Simulation summary

Crystal; Symmetry; Case; Method; Result
Zr₃W₃C₅; #8; -; rev-vdW-DF2; density of states within about 0.4 eV of the Fermi energy 0.379 states/eV per atom
Al3B3As4Sb2; P3m1; -; GGA-PBEsol; "lattice parameter a 3.768 angstrom; unit-cell edge length c 19.25 angstrom"
V₇Co(100) slab; #139; 8.2 Å film; HSE; theoretical bandgap energy 0.0 eV
MgVO₃(010) slab; #63; 15.2 Å film; LDA; net magnetization 0.2 μ_B/atom